First-principles data

CuInTe₂ (space group I4̄2d), Fe substituting for In, 1/8 substitution
functional: DFT (r2SCAN)
total magnetization of the cell: 5 Bohr magnetons
largest atomic spin magnetic moment: 3.612 Bohr magnetons

Mg₃N₂ (space group Ia3̄), Mo substituting for Mg, 1/24 substitution
functional: r2SCAN+rVV10
total magnetization of the cell: 4 Bohr magnetons
largest atomic spin magnetic moment: 1.711 Bohr magnetons

CoC14N2H18O5 (space group Pm), P substituting for O (site 1 of 5), 1 in 5
functional: HLE17
total magnetization of the cell: 4.001 Bohr magnetons
largest atomic spin magnetic moment: 2.564 Bohr magnetons

double perovskite Ba₂YOsO₆, Zr substituting for Y, 1/4 substitution
functional: revPBE0
remark: not the ground state; doubtful
total magnetization of the cell: 1 Bohr magnetons

Rb₂NiS₂ (space group Immm), As substituting for S, x_As = 6.25%
functional: DFT (LDA)
total magnetization of the cell: 1 Bohr magnetons
largest atomic spin magnetic moment: 0.321 Bohr magnetons

A-type Y2O3 (space group P-3m1), N substituting for O (6-fold site), 1 in 18
functional: DFT (r2SCAN)
total magnetization of the cell: 1 Bohr magnetons

MnCO₃ (space group P2/c), Sn substituting for C, 1/6 substitution
functional: DFT (PBEsol)
remark: not the ground state
total magnetization of the cell: 30 Bohr magnetons
largest atomic spin magnetic moment: 4.240 Bohr magnetons

ordered PbS₀.₇₅Te₀.₂₅ (space group Cmmm), As substituting for S (site 2 of 2), 1/12 substitution
functional: AM05
remark: doubtful
total magnetization of the cell: 0.123 Bohr magnetons
largest atomic spin magnetic moment: 0.036 Bohr magnetons

Bi₃SbSeTe₅ (space group Cm), neutral Bi monovacancy (site 1 of 3), 30 atoms/cell
functional: optPBE-vdW
remark: doubtful
total magnetization of the cell: 0.331 Bohr magnetons
largest atomic spin magnetic moment: 0.054 Bohr magnetons

AsP3, Pb substituting for As in a sheet, 1 in 12
functional: DFT (PBEsol)
total magnetization of the cell: 1 Bohr magnetons
largest atomic spin magnetic moment: 0.123 Bohr magnetons

ordered In₀.₈₇₅Ga₀.₁₂₅Te₀.₂₅Se₀.₇₅ (space group P3m1), neutral antisite Ga on the Se sublattice (site 6 of 6), 48 atoms/cell
functional: r2SCAN+rVV10
total magnetization of the cell: 1 Bohr magnetons
largest atomic spin magnetic moment: 0.181 Bohr magnetons

InAl5As6 (space group P-4m2), C substituting for As (site 2 of 3), 1 in 12
functional: DFT (r2SCAN)
remark: doubtful
total magnetization of the cell: 0.238 Bohr magnetons
largest atomic spin magnetic moment: 0.049 Bohr magnetons

monoclinic LaTaO₄, Pb substituting for Ta, x_Pb = 25%
functional: DFT (PBEsol)
total magnetization of the cell: 0.963 Bohr magnetons
largest atomic spin magnetic moment: 0.137 Bohr magnetons

ordered In₀.₅Ga₀.₃₇₅Al₀.₁₂₅P (space group Pm), neutral In monovacancy (site 1 of 4), 32 atoms/cell
functional: DFT (r2SCAN)
remark: doubtful
total magnetization of the cell: 1.001 Bohr magnetons

BaGa₂SiSe₆ (space group P1), neutral Ga monovacancy (site 2 of 2), 30 atoms/cell
functional: MS-PBEl
total magnetization of the cell: 1 Bohr magnetons
largest atomic spin magnetic moment: 0.358 Bohr magnetons

CaY₂Se₄ (space group Imma), Bi substituting for Se (4-fold site), 1/32 substitution
functional: DFT (PBEsol)
total magnetization of the cell: 1 Bohr magnetons
largest atomic spin magnetic moment: 0.367 Bohr magnetons

N2H3I3 (space group P21/m), Ge substituting for N (4-fold site), 1 in 8
functional: r2SCAN+D3(BJ)
total magnetization of the cell: 1 Bohr magnetons
largest atomic spin magnetic moment: 0.290 Bohr magnetons

ordered Rb₀.₅K₁.₅NaAs (space group P3m1), neutral Na monovacancy (site 1 of 2), 32 atoms/cell
functional: TASK
total magnetization of the cell: 1.001 Bohr magnetons
largest atomic spin magnetic moment: 0.139 Bohr magnetons

Ca2Al2O5 (space group Fmmm), Pb substituting for Al (4-fold site), 1 in 8
functional: PBEsol+D3(BJ)
total magnetization of the cell: 1 Bohr magnetons
largest atomic spin magnetic moment: 0.193 Bohr magnetons

K2AuAgO4 (space group Amm2), neutral Au vacancy, 32-atom cell
functional: DFT (PBEsol)
total magnetization of the cell: 2.988 Bohr magnetons
largest atomic spin magnetic moment: 0.374 Bohr magnetons

YAP (YAlO₃), Se substituting for Al, 1/8 substitution
functional: r2SCAN+rVV10
total magnetization of the cell: 1 Bohr magnetons
largest atomic spin magnetic moment: 0.333 Bohr magnetons

SrLa₂O₄ (space group Cmcm), Ba substituting for La, x_Ba = 12.5%
functional: PBEsol+D3
total magnetization of the cell: 0.997 Bohr magnetons

SrH₄O₂I₂ (space group C2/m), neutral H monovacancy, 27 atoms/cell
functional: SCAN
total magnetization of the cell: 1 Bohr magnetons
largest atomic spin magnetic moment: 0.398 Bohr magnetons

wurtzite-derived Zn₃MoN₄, C substituting for N (site 2 of 3), 1/16 substitution
functional: PBEsol+SOC
total magnetization of the cell: 0.997 Bohr magnetons
largest atomic spin magnetic moment: 0.204 Bohr magnetons
maximum absolute m_orb over all atomic sites: 0.001 Bohr magnetons

Ca₆S₅ (space group C2/m), N substituting for S (site 3 of 3), 1/15 substitution
functional: DFT (LDA)
total magnetization of the cell: 1 Bohr magnetons
largest atomic spin magnetic moment: 0.070 Bohr magnetons

Li₃LaAt₆ (space group C2), neutral Li monovacancy (site 2 of 3), 30 atoms/cell
functional: r2SCAN+D4
total magnetization of the cell: 0.996 Bohr magnetons
largest atomic spin magnetic moment: 0.137 Bohr magnetons

chalcopyrite CuBS₂, Re substituting for Cu, 1/8 substitution
functional: N12
remark: doubtful: the moment doesn't fit the electron count, so bands are partly filled on this k-mesh
total magnetization of the cell: 0.665 Bohr magnetons
largest atomic spin magnetic moment: 0.362 Bohr magnetons

ordered In₀.₁₂₅Ga₀.₃₇₅Al₀.₅Se (space group P3m1), neutral antisite Ga on the Se sublattice (site 5 of 8), 48 atoms/cell
functional: r2SCAN+D4
total magnetization of the cell: 1 Bohr magnetons
largest atomic spin magnetic moment: 0.141 Bohr magnetons

LaCo (space group P6₃/mmc), neutral La monovacancy, 32 atoms/cell
functional: SOGGA
remark: doubtful
total magnetization of the cell: 7.441 Bohr magnetons

trigonal Na₃InCl₆ (space group P3̄1c), S substituting for Cl, 1/24 substitution
functional: vdW-DF2
total magnetization of the cell: 1 Bohr magnetons
largest atomic spin magnetic moment: 0.526 Bohr magnetons

MgBi2O6 (space group P42/mnm), Zn substituting for Bi, 1 in 8
functional: DFT (PBEsol)
remark: doubtful: the moment doesn't fit the electron count, so bands are partly filled on this k-mesh
total magnetization of the cell: 2.805 Bohr magnetons
largest atomic spin magnetic moment: 0.343 Bohr magnetons

CoC₄N₂H₄Cl₂, neutral antisite N on the C sublattice in a sheet, 26 atoms/cell
functional: DFT (r2SCAN)
total magnetization of the cell: 7 Bohr magnetons
largest atomic spin magnetic moment: 2.629 Bohr magnetons